DFT results

- Hf-Co-Ni-Pt compound Hf4Co2NiPt [Pm, monoclinic]: HSE density of states within about 0.2 eV of the Fermi energy 0.460 states/eV per atom
- Hf3SSeTe4 [P3m1, trigonal], at 8 GPa: HSE06+D3(BJ) density of states within about 0.2 eV of the Fermi energy 0.177 states/eV per atom
- HfTi2Se6 [C2/m], -1.6% biaxial strain in the (001) plane: GGA-PBEsol density of states within about 0.2 eV of the Fermi energy 0.487 states/eV per atom, strain energy 2.914 meV/atom, mean in-plane stress σ_∥ (positive = tensile) -1.199 GPa
- HgAsP [C2, monoclinic]: BEEF-vdW (remark: doubtful) density of states within about 0.2 eV of the Fermi energy 0.298 states/eV per atom
- ordered InP0.5Sb0.5 [P-4m2, tetragonal], at 3 GPa: HSEsol density of states within about 0.2 eV of the Fermi energy 0.333 states/eV per atom, average electron speed at the Fermi level 11.39 10⁵ m/s
- Ru-Ag-Cu compound Ru3Ag2Cu2 [I4mm, tetragonal]: LDA density of states within about 0.2 eV of the Fermi energy 0.991 states/eV per atom
- Ti4PtGa [I422]: GGA-PBEsol density of states within about 0.2 eV of the Fermi energy 1.284 states/eV per atom
- orthorhombic U: HSE density of states within about 0.2 eV of the Fermi energy 1.332 states/eV per atom, average electron speed at the Fermi level 4.290 10⁵ m/s